Computed values

[HSE12s] Al2 Cu1 Hf2 Ni3 (11-20) surface (space group P3m1, no. 156), 10.2 Å film (remark: doubtful: it includes the strain energy of another functional's geometry): surface energy per unit area = 2.2 J/m2
[r2SCAN+D3(BJ)-ATM] In1 Mg2 N1 (11-20) surface (space group R-3m, no. 166), 4.8 Å film: surface energy per unit area = 1.4 J/m2
[HISS] PdIn (space group C2/m), (100) surface, 12.2 Å film (remark: doubtful: it includes the strain energy of another functional's geometry): surface energy per unit area = 1.4 J/m2
[AM05] Sc2AuGa3 (space group P3m1), (11-20) surface, 4.3 Å film (remark: doubtful: it includes the strain energy of another functional's geometry): surface energy per unit area = 1.5 J/m2
[r²SCAN] Ga1 Mn1 Ni1 Ru1 (110) surface (space group F-43m, no. 216), 4.1 Å film: surface energy per unit area = 2.0 J/m2
[HSE06] Cu1 In1 La1 (10-10) surface (space group P-62m, no. 189), 19.3 Å film (remark: doubtful: it includes the strain energy of another functional's geometry): surface energy per unit area = 1.1 J/m2
[GGA-PBEsol] Ba1 Sb2 Th1 (10-10) surface (space group R-3m, no. 166), 9.3 Å film (remark: doubtful: the cells may differ in a second way, such as a distortion that only some of them made, so their differences needn't come from the stated change): surface energy per unit area = 1.1 J/m2
[r2SCAN+SOC] Mo2 V1 (001) surface (space group Cmcm, no. 63), 13.0 Å film: surface energy per unit area = 3.0 J/m2
[r²SCAN] TiNiGe half-Heusler (110) surface, 5.9 Å film: surface energy per unit area = 2.4 J/m2
[HSE06] Cs1 S2 Yb1 (11-20) surface (space group R-3m, no. 166), 4.0 Å film: surface energy per unit area = 0.3 J/m2
[HSE12s] Ag1 Al3 Ti2 (11-20) surface (space group P3m1, no. 156), 5.8 Å film (remark: doubtful: it includes the strain energy of another functional's geometry): surface energy per unit area = 1.4 J/m2
[HSE06] BeCdSSe (space group P3m1), (11-20) surface, 17.1 Å film: surface energy per unit area = -0.1 J/m2